DFT results

At the LDA level, a nanosheet of ZrHfSe<sub>2</sub>Te<sub>2</sub> (C2/m, #12) (2 layers thick) shows a DOS within ~0.2 eV of E<sub>F</sub> of 0.191 states/eV per atom.
At the r2SCAN level, the (001) face of fcc Li (slab thickness = 12.9 Å) shows a DOS within ~0.2 eV of E<sub>F</sub> of 0.456 states/eV per atom.
According to PBEsol, EuCd2As2 (P-3m1) (remark: doubtful) has a DOS within ~0.2 eV of E<sub>F</sub> of 0.239 states/eV per atom and a spin polarization around the Fermi energy of 85.03 %.
At the LDA level, CuZnNi<sub>2</sub> (Fm-3m, #225) (remark: doubtful) shows a DOS within ~0.2 eV of E<sub>F</sub> of 0.265 states/eV per atom.
According to PBEsol, AuAgSSe (R3m, #160) has a DOS within ~0.2 eV of E<sub>F</sub> of 0.764 states/eV per atom and an average electron speed at the Fermi level of 4.906 10⁵ m/s.
According to PBEsol, the (0001) face of Ag (R-3m, #166) (slab thickness = 21.0 Å) has a DOS within ~0.2 eV of E<sub>F</sub> of 0.301 states/eV per atom.
At the PBE level, the (11-20) face of NiCoSi<sub>4</sub> (R-3m, #166) (slab thickness = 7.6 Å) shows a DOS within ~0.2 eV of E<sub>F</sub> of 0.443 states/eV per atom.
At the r2SCAN level, the (100) face of W<sub>2</sub>Ti (C2/m, #12) (slab thickness = 11.8 Å) shows a DOS within ~0.2 eV of E<sub>F</sub> of 1.001 states/eV per atom.
According to LDA, the (010) face of MoW<sub>2</sub> (Fmmm, #69) (slab thickness = 11.1 Å) has a DOS within ~0.2 eV of E<sub>F</sub> of 0.715 states/eV per atom.
At the PBE level, the (11-20) face of NbVCN (P3m1, #156) (slab thickness = 5.8 Å) shows a DOS within ~0.2 eV of E<sub>F</sub> of 0.756 states/eV per atom.
At the PBEsol level, the (11-20) face of WTaC (P3m1, #156) (slab thickness = 7.7 Å) shows a DOS within ~0.2 eV of E<sub>F</sub> of 0.738 states/eV per atom.
According to PBEsol, the (110) face of B2 RuSc (Pm-3m, #221) (slab thickness = 6.8 Å) has a DOS within ~0.2 eV of E<sub>F</sub> of 1.248 states/eV per atom.
According to LDA, the (11-20) face of In<sub>2</sub>Ca (P6<sub>3</sub>/mmc, #194) (slab thickness = 4.9 Å) (remark: doubtful) has a DOS within ~0.2 eV of E<sub>F</sub> of 0.777 states/eV per atom.
At the PBE level, the (110) surface of NbC (F-43m) (3.4 Å film) shows a DOS within ~0.2 eV of E<sub>F</sub> of 1.023 states/eV per atom.
According to PBEsol, ZnTi<sub>2</sub>Si (Pmmm, #47) has a DOS within ~0.2 eV of E<sub>F</sub> of 0.761 states/eV per atom and an average electron speed at the Fermi level of 3.054 10⁵ m/s.
According to PBE, Mo<sub>3</sub>B<sub>2</sub> (P4/mbm, #127) has a DOS within ~0.2 eV of E<sub>F</sub> of 0.543 states/eV per atom.
At the r2SCAN level, the (010) face of CSi<sub>7</sub> (Cm, #8) (slab thickness = 9.1 Å) shows a DOS within ~0.2 eV of E<sub>F</sub> of 0.226 states/eV per atom.
At the RPBE level, WMo (Cmmm) shows a DOS within ~0.2 eV of E<sub>F</sub> of 0.534 states/eV per atom and an average electron speed at the Fermi level of 7.703 10⁵ m/s.
According to r2SCAN, the (100) face of In<sub>3</sub>Mg (I4/mmm, #139) (slab thickness = 11.5 Å) has a DOS within ~0.2 eV of E<sub>F</sub> of 0.359 states/eV per atom.
According to PBE, a thin (100)-oriented layer of Al<sub>3</sub>Zr (≈8 Å thick, Al → Co substitution at the outermost Al sites) has a DOS within ~0.2 eV of E<sub>F</sub> of 1.037 states/eV per atom, a spin polarization around the Fermi energy of -4.08 % and a maximum spin magnetic moment on a single atom of 0.925 μB.
At the r2SCAN+SOC level, alpha-Sn (remark: doubtful) shows a DOS within ~0.2 eV of E<sub>F</sub> of 0.054 states/eV per atom.
According to LDA, the (11-20) face of Sn<sub>3</sub>CGe<sub>2</sub> (P3m1, #156) (slab thickness = 6.1 Å) (remark: doubtful) has a DOS within ~0.2 eV of E<sub>F</sub> of 0.248 states/eV per atom.
According to PBE, Co<sub>3</sub>Ir (Cmc2<sub>1</sub>, #36) has a DOS within ~0.2 eV of E<sub>F</sub> of 1.136 states/eV per atom, a spin polarization around the Fermi energy of -19.93 % and a maximum spin magnetic moment on a single atom of 1.736 μB.
At the PBEsol level, the (11-20) face of ScTe<sub>2</sub>Sb<sub>3</sub>Se (R3m, #160) (slab thickness = 10.4 Å) shows a DOS within ~0.2 eV of E<sub>F</sub> of 0.306 states/eV per atom.
According to WC, the (010) face of Zr<sub>2</sub>HfCN<sub>2</sub> (Immm, #71) (slab thickness = 6.9 Å) has a DOS within ~0.2 eV of E<sub>F</sub> of 0.231 states/eV per atom.
According to LDA (VWN), the (111) surface of NiSi2 (Fm-3m) (15.7 Å film) has a DOS within ~0.2 eV of E<sub>F</sub> of 0.331 states/eV per atom.
According to PBE, the (100) surface of FeCl2 (P42/mnm) (8.9 Å film) (remark: not the ground state; doubtful) has a DOS within ~0.2 eV of E<sub>F</sub> of 0.895 states/eV per atom.
At the r2SCAN level, the (010) face of AlRe<sub>2</sub>Y<sub>2</sub>Sb (Amm2, #38) (slab thickness = 8.4 Å) shows a DOS within ~0.2 eV of E<sub>F</sub> of 0.542 states/eV per atom.
At the r2SCAN level, Pt3TeSSe4 (Cm) shows a DOS within ~0.2 eV of E<sub>F</sub> of 0.196 states/eV per atom.
At the PBEsol level, Mo<sub>2</sub>W (Fmmm, #69) shows a DOS within ~0.2 eV of E<sub>F</sub> of 0.569 states/eV per atom.
According to r2SCAN+rVV10, the (100) face of FeNaAs (P4/nmm, #129) (slab thickness = 9.8 Å) (remark: doubtful) has a DOS within ~0.2 eV of E<sub>F</sub> of 0.839 states/eV per atom.
At the PBEsol level, the (100) surface of Co2NiSi6 (I4/mmm) (5.7 Å film) shows a DOS within ~0.2 eV of E<sub>F</sub> of 0.492 states/eV per atom.